DFT results

LDA run on orthorhombic PdS2, neutral sulfur-site vacancy (V_S), 24-site supercell finished: density of states within about 0.4 eV of the Fermi level = 0.291 states/eV per atom
PW91 run on orthorhombic C5 Ta3 W2 [Immm] finished: density of states within about 0.4 eV of the Fermi level = 0.400 states/eV per atom
rev-vdW-DF2 run on orthorhombic ordered SnS1.5Te0.5 [Ima2], substitutional bismuth on the tin site (Bi_Sn) (next to 4 S and 2 Te), Bi doping level: 25% finished: density of states within about 0.4 eV of the Fermi level = 0.286 states/eV per atom
r²SCAN run on NbSe2, P substituting for Se in a sheet, under +0.5% of biaxial strain in its plane, 12.5% P finished: density of states within about 0.4 eV of the Fermi level = 0.487 states/eV per atom
PBE run on monoclinic Co2 Cu1 [P2/m] finished: density of states within about 0.4 eV of the Fermi level = 1.112 states/eV per atom, spin polarisation near the Fermi level = -68.62 %, largest spin moment on one atom = 1.645 μB
PBEsol run on covellite CuS finished: density of states within about 0.4 eV of the Fermi level = 0.307 states/eV per atom
AM05 run on monoclinic Mo2 Ni1 Pt4 Si5 [Pm] finished: density of states within about 0.4 eV of the Fermi level = 0.466 states/eV per atom
PBE run on tetragonal C1 N1 Ti2 [I41/amd], substitutional arsenic on the nitrogen site (As_N), 1 out of 8 finished: density of states within about 0.4 eV of the Fermi level = 0.327 states/eV per atom
LDA run on Ti5AlSiC3 [R3m], neutral Al-on-Si antisite, 40-atom cell finished: density of states within about 0.4 eV of the Fermi level = 0.327 states/eV per atom
PBE run on HfZrCN [R3m], Ti substituting for Zr, 1 in 7 finished: density of states within about 0.4 eV of the Fermi level = 0.254 states/eV per atom
LDA run on TiCo4Al [F-43m] finished: density of states within about 0.4 eV of the Fermi level = 1.313 states/eV per atom
PW91 run on rhombohedral H4 Nb1 Ti1 [R-3m], substitutional zirconium on the titanium site (Zr_Ti), 1 out of 4 finished: density of states within about 0.4 eV of the Fermi level = 0.390 states/eV per atom
PW91 run on cubic Ti1 W1 [Pm-3m], neutral titanium-site vacancy (V_Ti), 32-site supercell finished: density of states within about 0.4 eV of the Fermi level = 1.052 states/eV per atom
PBE run on trigonal ordered Ge0.75Sn0.25 [P3m1], substitutional gallium on the tin site (Ga_Sn), Ga doping level: 25% finished: density of states within about 0.4 eV of the Fermi level = 0.155 states/eV per atom
PBEsol run on monoclinic ordered Hf0.5Zr0.5Si [P21/c] finished: density of states within about 0.4 eV of the Fermi level = 0.291 states/eV per atom
PW91 run on orthorhombic Co2 Si2 Ti1 V1 [Pmn21] finished: density of states within about 0.4 eV of the Fermi level = 0.808 states/eV per atom
PBEsol run on A15 Zr3Au [Pm-3n], neutral Zr vacancy, 32-atom cell (remark: doubtful: the average over energy may be far from the value at the Fermi level itself, and can even change the other way) finished: density of states within about 0.4 eV of the Fermi level = 1.040 states/eV per atom
PBE run on cubic Au2 In1 Lu1 [Fm-3m], substitutional scandium on the lutetium site (Sc_Lu), Sc doping level: 25% finished: density of states within about 0.4 eV of the Fermi level = 0.391 states/eV per atom
r²SCAN run on tetragonal C2 Ta1 Zr1 [P4/mmm] finished: density of states within about 0.4 eV of the Fermi level = 0.239 states/eV per atom
LAK run on RuPtAl2 [Fm-3m], Ga substituting for Al, 12.5% Ga finished: density of states within about 0.4 eV of the Fermi level = 0.289 states/eV per atom
PW91 run on tetragonal Ge1 Mo1 Si3 W1 [P4mm], neutral antisite silicon on the germanium sublattice (Si_Ge), 24-site supercell finished: density of states within about 0.4 eV of the Fermi level = 0.138 states/eV per atom
PBEsol run on orthorhombic O4 Ta1 Ti1 [Cmmm] (remark: doubtful) finished: density of states within about 0.4 eV of the Fermi level = 0.478 states/eV per atom, spin polarisation near the Fermi level = 32.03 %
PBEsol run on hexagonal C6 Li1 [P6/mmm], neutral nitrogen interstitial (N_i), 42-site supercell (remark: doubtful) finished: density of states within about 0.4 eV of the Fermi level = 0.175 states/eV per atom
PBEsol run on tetragonal Ag1 O1 [P42/mmc], substitutional boron on the oxygen site (B_O), 25% B doping, -0.8% biaxial strain in the (001) plane (remark: doubtful: the average over energy may be far from the value at the Fermi level itself, and can even change the other way) finished: density of states within about 0.4 eV of the Fermi level = 0.275 states/eV per atom